First-principles data

| compound | symmetry | system | functional | result |
|---|---|---|---|---|
| ZrMnP | Pnma | double counting: fixed, kelvin: 600 | PBEsol+DMFT at 600 K with a fixed double counting | magnetic-ion character at the poorer band edge in DMFT, set to 0 if gapless or if a wide band determines the gap 0.0 % |
| BaCeTi2O6 | P4/mmm, no. 123 | - | DFT (PBE) | crystal density 6.19 g/cc; energy relative to the most stable decomposition products -2 meV/atom; cohesive energy of the solid 6.69 eV atom⁻¹; electronic DOS g(EF) 0.89 per eV per atom |
| Pr3Ni4Ge4 | Immm, no. 71 | - | DFT (PBE) | modulus of rigidity 39.1 GPa; Young modulus 104 GPa |
| RbCoO2 | I-42d, no. 122 | - | HSE06 hybrid DFT | calculated E_gap 2.8 eV |
| SrBi2O6 | P-31m | - | r²SCAN+rVV10 | total magnetic moment per atom 0.0 μB per atom |
| Mg3Pb | Pm-3m, no. 221 | - | r2SCAN meta-GGA | K0 42 GPa |
| PrThAsTe | R3m, no. 160 | - | r²SCAN+rVV10 | E_form -1.6 eV atom⁻¹ |
| LiSc2Al3 | R-3m, no. 166 | - | r2SCAN meta-GGA | crystal density 2.73 g/cc; energy relative to the most stable decomposition products 31 meV/atom; cohesive energy of the solid 3.79 eV atom⁻¹; electronic DOS g(EF) 0.58 per eV per atom |